First-principles data

Calculations on the elementary step *CH3CHCHC → *CH3CCHC + *H over Sc/Si-terminated ScSi(010) (lattice parameters ordered c < a < b) with rev-vdW-DF2 yield a transition-state C–H bond length for the bond being broken of 1.67 Å, a ν_imag of the transition state (magnitude, slab frozen) of 1011 1/cm, a net Bader charge of the adsorbate at the transition state of -2.22 e and a zero-point energy contribution to the forward activation barrier of -0.16 eV.
Calculations on the N_O substitutional defect near the Al2O3/GaN(0001) interface (a-Al2O3/GaN(000-1) N-face, interface 2, 1.8 Å into the a-Al2O3, site bonded to 3 Al) with HISS (remark: one site in one model; a metastable level in HSE06; includes a wider rearrangement of the stack; the same calculation in HSE06 missed its lab check) yield a Fermi level position above the GaN VBM where the stable charge state changes between +2 and +1 of 0.97 eV.
Calculations on the product complex of the gas-phase silylation Cu(dmap)2 + SiHCl3 → Cu(SiCl3)(dmap) + Hdmap (doublet; Hdmap: 1-dimethylamino-2-propanol, dmap: 1-dimethylamino-2-propoxide) with ωB97X-D3(BJ) yield a H-O bond distance (bond that forms during the reaction) of 0.98 Å and a H-O MBO (bond formed on reaction) of 0.90.
Calculations on N on O's site near the interface of amorphous SiO2 on amorphous InGaZnO4 (3.0 Å into the amorphous InGaZnO4 from interface 1) with r2SCAN (remark: one site in one model; one charge is only metastable; the glass itself may hold the carrier; includes a wider rearrangement of the stack; an unsure charge correction; its depth differs with its charge; the same calculation in HSE06 missed its lab check) yield a thermodynamic charge-state transition energy (+4/+3) measured from the valence band top of amorphous InGaZnO4 of 1.64 eV and a thermodynamic charge-state transition energy (+3/+2) measured from the valence band top of amorphous InGaZnO4 of 1.57 eV.
Calculations on interstitial N in a stack of amorphous HfO2 and amorphous SiO2 between TiN(001) electrodes with 1.7 more O per nm² (in the electrode's outer plane at interface 2 (with the amorphous SiO2), 8.6×10¹³ per cm²) with r2SCAN (remark: one site in one model) yield a length of the N atom's shortest bond, to N of 1.400 Å and a Bader charge of the N atom of -1.19 e.
With PBEsol ΔSCF on r²SCAN+rVV10 geometries, we obtain for a surface As atom (bonded to H and 3 In; 0.4 Å below the adsorbate-free surface's top heavy atom) beside the adsorbed product of the step H2O → OH* + H* (H2O dissociates at a bond to H) on clean InAs(110) (adsorbate coverage of 0.64 per nm²) (remark: its lab check passed, but had no case like this; its calibration, in a metal, may not carry over; the product may have lower forms) an E_B(As 3d5/2) (adsorbate-free surface E_vac = 0, calibrated to one experimental line) of 45.97 eV.
Calculations on a bismuth-for-boron substitution in zinc-blende boron arsenide (charge +2, atom: B with 4 As at 2.05 to 2.08 Å, 3.5 Å from the defect) with HSE06 ΔSCF on r²SCAN geometries (remark: such values missed their lab check, which had only other elements; one k-point can split like atoms by about 0.3 eV) yield a ΔE_B(B 1s) relative to the perfect crystal of 0.88 eV.
Calculations on an O atom (neighbours In at 2.03 Å (which has 4 O), In at 2.04 Å (4 O), In at 2.12 Å (6 O); 1.82 Å from the defect) at an O vacancy (charge +2; the missing O was bonded to 3 In and 1 Ga; nearest metals In at 2.3 Å, Ga at 2.4 Å, In at 2.5 Å, In at 3.2 Å and Ga at 3.5 Å) in amorphous InGaO_x (In/Ga = 2/1) with r²SCAN with half a core hole (remark: such values missed their lab check; a learned potential made the glass) yield an O K-edge NEXAFS onset shift referenced to the same atom without the defect of 0.37 eV and an O K-edge absorption centroid shift relative to the same atom without the defect of -0.08 eV.
With r²SCAN on r²SCAN+rVV10 geometries, we obtain for a C atom (bonded to H and 2 C; one of 3 alike) of intact adsorbed pyridine on bare anatase TiO2(101) (coverage 0.86 per nm²) a ground-state partial charge on C from Bader analysis of 0.08 e, a Bader charge of C with the core hole (hole charge included) of -1.23 e, a Bader electron gain ΔN of the adsorbate in response to core ionization (overestimates the transferred charge) of 0.11 and a range of initial-state C 1s core-level shifts among like atoms (max − min) of 0.35 eV.
Calculations on an O atom (bonded to 3 Al at 1.78 to 1.84 Å; 4.6 Å from the defect's centre; 3.6 Å into the amorphous Al2O3 from the other interface) at an O vacancy (charge +2; 5.4 Å into the amorphous Al2O3 from the interface) in a stack of amorphous Al2O3 on β-Ga2O3(-201) with HSE06 (remark: one small model of the interface; the glass has partly ordered; includes a wider rearrangement of the stack; atoms move off their sites) yield an O IAO charge (ground state) of -0.90 e.
With RPBE, we obtain for the fcc Rh Σ3(112)[1-10] symmetric tilt GB with Zn solute (solute coverage of 1.41 nm⁻²) (remark: the same calculation in r2SCAN missed its lab check) a ΔE_seg of the lowest-energy segregation site vs. the most stable bulk Rh site (negative = favourable) of -0.10 eV.
Calculations on the gas-phase dissociative electron attachment e⁻ + Zr(NHMe)(NMe2)3 → Zr(NMe2)3⁻ + NHMe with r²SCAN-D4//ωB97X-D3(BJ) (remark: not checked against measurements) yield an E_th (thermochemical, 0 K) of 3.65 eV.
With HSE06, we obtain for N on Si's site next to Se on Si's site in diamond cubic Si (Fd-3m) (in its lowest form at each charge) a lowest principal value of the force dipole tensor at defect charge q = 0 (positive when it dilates the crystal) of -17.4 eV, a second-largest principal component of the elastic dipole tensor for charge state 0 (positive if the defect expands the lattice) of -17.4 eV and an elastic dipole tensor, max. principal value (q = 0, > 0 for expansion) of 1.5 eV.
With optB88-vdW//rev-vdW-DF2, we obtain for adsorbed Si3H8 → adsorbed SiH3SiHSiH3 + adsorbed H on Co/Si-terminated CoSi(100) bearing 0.6 iPr-dad ligands per nm² (1.56 nm² cell, iPr-dad: 1,4-diisopropyl-1,4-diazabutadiene) (remark: not checked against measurements; an adsorbate has partly split; an adsorbed state may be short-lived; it may split as it lands) a ΔE_rxn (species adsorbed separately) of -0.53 eV.
Calculations on diffusion of the pair of substitutional Ru and a vacancy on Al sites along the Σ5 (210)[001] symmetric tilt grain boundary in L12 Al3Sc with PBEsol (remark: not checked against measurements; may depend on the cell's width) yield a diffusion barrier along [1-20] of 2.57 eV, a minimum migration barrier over directions, relative to the bulk value of -0.33 eV and a migration barrier in the easiest direction minus the bulk's, plus the segregation energy of -2.41 eV.
Calculations on Bi on As's site at the As core of the 30° Shockley partial in cubic gallium arsenide (F-43m) (Burgers vector 1/6⟨112⟩, line along ⟨110⟩, glide plane (111), core structure: glide set, with its core atoms paired along the line, one defect per 16.0 Å of line) with HSE06 on r²SCAN geometries (remark: the same calculation in r2SCAN missed its lab check in Si) yield a segregation energy to the dislocation with E_F at VBM + 0.12 eV, sign chosen so that positive means attraction of 0.36 eV and a segregation energy to the dislocation with E_F at VBM + 0.93 eV, sign chosen so that positive means attraction of 0.47 eV.
Calculations on the etch step (*GeH)(*Si)2SiH + H(g) → (*GeH)(*Si)SiH2 + *Si• (H• breaking the Si-Si back bond) on Si0.5Ge0.5(100)-(2×1), with one H on each dimer atom (at a site with one Si that starts bonded to H at 1.49, Si at 2.35, Si at 2.36 and Ge at 2.46 Å, whose 2.36 Å bond breaks, 1.22 nm² cell) with HSE06-D3(BJ)//r²SCAN+rVV10 (remark: its k-points omit Γ, so the gap may be too wide; one random arrangement of the alloy) yield a calculated band gap of the thin slab before the reaction step, including surface states of 2.07 eV, a highest occupied level of the slab relative to the vacuum level before reaction of -5.27 eV, an energy of the lowest unoccupied state of the initial slab, referenced to vacuum of -3.20 eV and a calculated thin-slab energy gap with the products still on the surface, taking surface states into account of 1.20 eV.
With DD-PBE0 on HSE06 geometries, we obtain for the complex formed by a fluorine-for-oxygen substitution and a niobium-for-hafnium substitution in monoclinic hafnia (P21/c) (charge +1, spin 1/2, on the O site with 3 Hf at a mean 2.08 Å, about C1 symmetry, nucleus: Nb with 6 O at 1.99 to 2.21 Å and 1 F at 2.22 Å, part of the defect and with the most spin) (remark: transition-metal guests' couplings missed their lab check; much of the isotropic part may be the PAW potential's error; the PAW potential put a test molecule's isotropic part far off; the orbital term is left out, and may be large) a ⁹³Nb isotropic hyperfine coupling constant of -272 MHz.
Calculations on a rhenium-for-titanium substitution in antiferrodistortive STO (M_tot = 2 μ_B at q = +1, M_tot = 3 μ_B at q = 0) with HSE06 (remark: depends on the cell's size; may include a distortion of the host itself) yield a (+/0) thermodynamic transition level above the valence band edge of 2.47 eV and a (+/0) thermodynamic transition level below the conduction band edge of 0.88 eV.
Calculations on the complex formed by a beryllium-for-gallium substitution and a missing antimony atom in gallium antimonide-I (+2 charge state, C_3v configuration) with HSE06 at r²SCAN's lattice yield a ⟨d(Be–Sb)⟩ (defect Be, 3 neighbors, 64-site cell, 1 k-point) of 2.410 Å.
Calculations on an O atom (bonded to 1 In, 1 Ga and 1 Zn; to 2 In, 1 Ga and 1 Zn without the defect; 2.47 Å from the defect) at interstitial H (charge -1; as a hydroxyl; nearest metals Ga at 2.5 Å, Ga at 2.6 Å, Ga at 2.6 Å, In at 2.8 Å and In at 2.8 Å) in amorphous In-Ga-Zn oxide (In:Ga:Zn = 3:2:1) with LAK on r²SCAN geometries (remark: such values missed their lab check; a learned potential made the glass; it may ionize in a larger cell; metals trap two of the electrons, and in HSE06 such forms are almost never as stable as charge +1; includes a lasting rearrangement of the glass) yield a C_Q (e²qQ/h) of ¹⁷O of 3.48 MHz.
Calculations on the (110) surface of zinc blende (F-43m) ZnO (bare, most favorable termination located) with r²SCAN+rVV10 (remark: not checked against measurements) yield a γ of 1.34 J/m².
With HISS + one-dimensional multiphonon theory with HSE06 coupling, we obtain for Si on Sn's site in rutile SnO2 (P42/mnm) (net spin 1 μB at charge +1 and 0 μB at charge 0) (remark: the carrier changes its orbital on the way; from an extrapolated curve; near or past the s-wave limit, so it only shows fast capture; such values missed their lab check badly, and real capture can be far faster) a direct NMP hole capture cross section, 300 K, charge state 0 of 6.6e-14 cm².
Calculations on c-SrTiO3:Ge (Pm-3m) with Ge_Ti on 6.25% of Ti sites, 1.0×10²¹ cm⁻³ (neutral dopants arranged periodically, fixed undoped r2SCAN cell, without spin-orbit interaction) with TASK on r²SCAN geometries (remark: not checked against measurements) yield a VBM shift upon doping, with host-core alignment of 0.012 eV, a spectral weight P_Km(k) of the valence band edge state of 100 %, an atom-projected weight of Ge at the valence band edge E_V of 0.0 %, a conduction-band shift ΔE_c relative to the undoped crystal, aligned at the host cores of 0.033 eV, an unfolded spectral weight of the conduction band minimum of 79 % and a Ge share of the CB edge of 0.0 %.